r2SCAN ΔSCF on r2SCAN+rVV10 geometries gives a C atom (in CH3; bonded to 3 H, and to Si of the surface) of reacted AlMe3 (split into C2H6Al (on O) and CH3 (on Si)) on a-SiO₂ with OH coverage of 4.1 nm⁻² (surface coverage 0.69 nm⁻²) (remark: not checked against measurements; one small patch, and a learned potential made the glass; the surface is metastable, as it has a lower form; other products may be lower) a core-level C 1s binding-energy shift (relative to C bonded to 3 H and Al in gaseous AlMe3) of 1.11 eV, an initial-state part of the C 1s shift (relative to C bonded to 3 H and Al in gaseous AlMe3) of 1.59 eV and a final-state (screening) part of the C 1s shift (relative to C bonded to 3 H and Al in gaseous AlMe3) of -0.48 eV. PBEsol ΔSCF on r2SCAN+rVV10 geometries gives a C atom (bonded to H, 2 C and Ru; one of 6 alike) of intact adsorbed RuCp2 on clean (111) surface of iridium (surface coverage 0.98 nm⁻²) (remark: not checked against measurements; partly dissociated, with a bond stretched by over 18%; at best metastable, as a reacted form is lower) a core-level C 1s binding-energy shift (relative to C bonded to H, 2 C and Ru in gaseous RuCp2, after adding the adsorbate-free surface's work function) of -0.15 eV. PBEsol ΔSCF on r2SCAN+rVV10 geometries gives a C atom (in C9H17HfN2O3; bonded to H, 2 C and Hf; one of 5 alike) of the adsorbed product of the step O-Hf(C5H5)(NMe2)2* + O3 → O-Hf(C5H5)(NMe2)(NMeCH2-OOOH)* (earlier: HfCp(NMe2)3 binds at O-H and loses NMe2 as HNMe2) on surface-hydroxylated m-HfO₂(1̄11) (2.3 OH_t and 2.3 OH_br per nm²) (surface coverage 0.76 nm⁻²) (remark: not checked against measurements; the product may have lower forms) a core-level C 1s binding-energy shift (relative to C bonded to H, 2 C and Hf in gaseous HfCp(NMe2)3) of -0.23 eV. r2SCAN ΔSCF on r2SCAN+rVV10 geometries gives a C atom (in C3H10NSi; bonded to 3 H and Si; one of 3 alike) of reacted SiMe3(NHSiMe3) (split into C3H9Si (on O) and C3H10NSi (on Zr)) on bare monoclinic ZrO2(-111) (coverage 0.75 per nm²) (remark: not checked against measurements; other products may be lower) a core-level C 1s binding-energy shift (relative to C bonded to 3 H and Si in gaseous SiMe3(NHSiMe3)) of -0.39 eV, an initial-state part of the C 1s shift (relative to C bonded to 3 H and Si in gaseous SiMe3(NHSiMe3)) of 0.58 eV and a final-state (screening) part of the C 1s shift (relative to C bonded to 3 H and Si in gaseous SiMe3(NHSiMe3)) of -0.97 eV. r2SCAN ΔSCF on r2SCAN+rVV10 geometries gives a C atom (bonded to H and 2 C; C-C 1.38 to 1.39 Å; one of 2 alike) of intact adsorbed pyridine on pristine AlN (101̄0) facet (surface coverage 1.08 nm⁻²) (remark: not checked against measurements; less sure, as electrons probably drifted into a level that the hole pulls down) a core-level C 1s binding-energy shift (relative to C bonded to H and 2 C in gaseous pyridine, 1.39 and 1.39 Å from its heavy neighbours) of 0.22 eV and a final-state (screening) part of the C 1s shift (relative to C bonded to H and 2 C in gaseous pyridine, 1.39 and 1.39 Å from its heavy neighbours) of -1.28 eV. HSE06 ΔSCF on r2SCAN+rVV10 geometries gives a C atom (in C3H7O; bonded to 3 H and C; one of 2 alike) of reacted acetone (turned into C3H7O (with H from the slab, on Si)) on Si(100)-(2×1), with one H on each dimer atom (coverage 0.85 per nm²) (remark: not checked against measurements; other products may be lower) a core-level C 1s binding-energy shift (relative to C bonded to 3 H and C in gaseous acetone) of -1.70 eV. RPBE ΔSCF on r2SCAN+rVV10 geometries gives a C atom (in C4H12N, which has no bond to the surface; bonded to 3 H and C) of reacted BuNH2 (turned into C4H12N (with H from the slab, with no bond to the surface)) on O-terminated TiN(111) (1 ML of O on the sites of the next N layer, with H on one third of the O atoms) (surface coverage 1.08 nm⁻²) (remark: not checked against measurements; an idealized termination; other products may be lower; the hole is probably overscreened in this small cell; a charge-transfer final state, so the main line may lie higher) a core-level C 1s binding-energy shift (relative to C bonded to 3 H and C in gaseous BuNH2, after adding the adsorbate-free surface's work function) of -1.03 eV. r2SCAN ΔSCF on HSE06 geometries gives a C atom (bonded to 1 F at 1.43 Å and 3 Si at 1.89 Å; bonded to the added F; 0.8 Å into the 4H-SiC from the interface at the C face (000-1) of 4H-SiC) at a C dangling bond (backed by three Si) with added F (charge 0; at the interface at the C face (000-1) of 4H-SiC) in a stack of 4H-SiC/SiO₂ heterostructure formed on the polar faces (model no. 3) (remark: atoms' shifts narrowly missed their lab check; one small model of the interface) a core-level C 1s binding-energy shift (relative to the same atom without the defect) of 1.76 eV. PBEsol ΔSCF on r2SCAN+rVV10 geometries predicts that a C atom (bonded to 3 H and C; one of 2 alike) of intact adsorbed 3-hexyne on clean (110) surface of tungsten (surface coverage 0.88 nm⁻²) (remark: not checked against measurements) has a core-level C 1s binding-energy shift (relative to C bonded to 3 H and C in gaseous hexyne, after adding the adsorbate-free surface's work function) of -0.92 eV. RPBE ΔSCF on r2SCAN+rVV10 geometries gives a C atom (bonded to 2 H and 2 C; one of 2 alike) of intact adsorbed 3-hexyne on clean (110) surface of molybdenum (surface coverage 0.89 nm⁻²) (remark: not checked against measurements) a core-level C 1s binding-energy shift (relative to C bonded to 2 H and 2 C in gaseous hexyne, after adding the adsorbate-free surface's work function) of -1.87 eV. PBEsol ΔSCF on r2SCAN+rVV10 geometries predicts that a C atom (bonded to 2 O) of intact adsorbed CO2 on Ru(0001) surface with a 1/4 ML p(2×2) oxygen adlayer in hcp hollow sites (surface coverage 0.99 nm⁻²) (remark: not checked against measurements) has a core-level C 1s binding-energy shift (relative to C bonded to 2 O in gaseous CO2, after adding the adsorbate-free surface's work function) of -3.04 eV. r2SCAN ΔSCF on r2SCAN+rVV10 geometries predicts that a C atom (in a molecule with no bond to the surface; bonded to H, O and 2 C) of intact adsorbed iPrOH on hydroxylated α-Al₂O₃(0001) (15.3 bridging OH/nm²) (surface coverage 0.73 nm⁻²) (remark: not checked against measurements) has a core-level C 1s binding-energy shift (relative to C bonded to H, O and 2 C in gaseous iPrOH) of -1.08 eV, an initial-state part of the C 1s shift (relative to C bonded to H, O and 2 C in gaseous iPrOH) of -0.17 eV and a final-state (screening) part of the C 1s shift (relative to C bonded to H, O and 2 C in gaseous iPrOH) of -0.91 eV. HSE06 ΔSCF on r2SCAN+rVV10 geometries gives a C atom (in C6H18HfN3; bonded to 3 H and N; one of 6 alike) of the adsorbed product of the step O-H* + Hf(NMe2)4 → O-Hf(NMe2)3* + HNMe2 on Ge(100)-(2×1) slab with one OH at the same end of every dimer in a row and one H at the opposite end (surface coverage 0.78 nm⁻²) (remark: not checked against measurements; the product may have lower forms) a core-level C 1s binding-energy shift (relative to C bonded to 3 H and N in gaseous Hf(NMe2)4) of -0.72 eV. r2SCAN ΔSCF on r2SCAN+rVV10 geometries predicts that a C atom (bonded to 3 H and C; one of 2 alike) of intact adsorbed AlMe2(OiPr) on uncovered (111) face of CoSi₂ with a terminal silicon–cobalt–silicon trilayer (surface coverage 0.91 nm⁻²) (remark: not checked against measurements; at best metastable, as a reacted form is lower) has a core-level C 1s binding-energy shift (relative to C bonded to 3 H and C in gaseous AlMe2(OiPr), after adding the adsorbate-free surface's work function) of -0.39 eV, an initial-state part of the C 1s shift (relative to C bonded to 3 H and C in gaseous AlMe2(OiPr), after adding the adsorbate-free surface's work function) of 1.22 eV and a final-state (screening) part of the C 1s shift (relative to C bonded to 3 H and C in gaseous AlMe2(OiPr), after adding the adsorbate-free surface's work function) of -1.61 eV. PBEsol ΔSCF on r2SCAN+rVV10 geometries predicts that a C atom (in C11H24HfN3; bonded to 3 H and N; one of 6 alike) of reacted HfCp(NMe2)3 (turned into C11H24HfN3 (with H from the slab, on O)) on anatase TiO₂(001) hydroxylated to 4.7 terminal OH groups/nm² (surface coverage 0.78 nm⁻²) (remark: not checked against measurements; the real surface's full reconstruction is left out; other products may be lower) has a core-level C 1s binding-energy shift (relative to C bonded to 3 H and N in gaseous HfCp(NMe2)3) of -0.02 eV.